Calculated properties

At the hybrid DFT (HSE06) level, a neutral vacancy on the Si sublattice (site 1 of 2) in ScSi2TaO8 (space group I-4) (calculated in a cell of 48 atoms) shows a calculated largest gap near EF of 2.814 eV, a calculated energy gap between occupied and unoccupied states of 2.814 eV, a net spin magnetisation per cell of 4 Bohr magnetons and a largest single-site spin moment (m_max) of 0.817 Bohr magnetons.
At the hybrid DFT (HSE06) level, a (100)-oriented Pb3Sn2SeTe4 surface (space group Imm2) (6.7 Å thick film) shows a calculated band-gap energy of 0.00 eV.